Simulation summary

Formula  Space group  Functional  Absorptive part of the interband relative permittivity at 0.5 eV  Absorptive part of the interband relative permittivity at 0.75 eV  Absorptive part of the interband relative permittivity at 1 eV  Absorptive part of the interband relative permittivity at 1.25 eV  Absorptive part of the interband relative permittivity at 1.5 eV  Absorptive part of the interband relative permittivity at 2 eV
Co₂Ga₂Sn  P3̄m1  r2SCAN  63  33  22  21  16  14